- gas-phase dissociation Rh(MeCp)(cod)⁺ → Rh(cod)⁺ + MeCp, cod: 1,5-cyclooctadiene: ωB97M-V//ωB97X-D3(BJ) (remark: not checked against measurements) energy of dissociation at 0 K 3.46 eV
- CH3NCH on Al/Sc-terminated Al3Sc(111): rev-vdW-DF2 minimum adsorbate–surface C–Al distance 1.98 Å, minimum adsorbate–surface C–Sc distance 2.39 Å, minimum adsorbate–surface N–Al distance 1.96 Å, minimum adsorbate–surface N–Sc distance 2.35 Å, carbon–hydrogen bond length in the adsorbate 1.10 Å, maximum C-N bond length within the adsorbate 1.47 Å
- monoclinic (P21/c) Hf0.5Zr0.5O2 with Sb on 6.25% of the cation sites and compensating vacancies on 1.56% of the O sites, stress-free, one quasi-random Hf15Zr15Sb2O63 cell: r2SCAN meta-GGA (remark: not checked against measurements) ε∞ (mean) 4.82
- amorphous oxide with a metal composition of In:Ga:Zn = 1:1:2, Zn atom (bonded to 4 O at 1.88 to 2.00 Å), defect-free, quenched sample 3: r2SCAN meta-GGA (remark: such values missed their lab check; a learned potential made the glass) ⁶⁷Zn quadrupolar coupling constant C_Q -20.5 MHz, asymmetry parameter of the nuclear quadrupole interaction 0.55